Calculated properties

Formula; Space group; Method; Result
monoclinic Mg4Zn2Ga5; P2/m; r2SCAN meta-GGA; bulk modulus B 60 GPa
tetragonal NbPt4Zn3; P4/mmm; r2SCAN meta-GGA; "mean Bader basin volume V_Bader of Nb 12.9 Å3; mean Bader basin volume V_Bader of Pt 18.4 Å3; mean Bader basin volume V_Bader of Zn 10.2 Å3"
monoclinic CoTeO4; P2/m; r²SCAN+U+rVV10; hole effective mass along b 0.91 m₀
orthorhombic Zr3PtN; Cmcm; r2SCAN meta-GGA; "ε1 at 633 nm -0.15; imaginary permittivity ε″ at 633 nm 21"